DFT results

crystal; space group; system; functional; remark; result
YLu3Si4; Cm; -; BLYP; doubtful: it includes the strain energy of another functional's geometry; formation energy -0.65 eV per atom
TaW2MoS8; Cm; sulfur-site phosphorus (site 1 of 8), 1 in 32; MACE-MPA-0 (machine-learned potential); doubtful: it includes the strain energy of another functional's geometry; energy of substitution 1.44 eV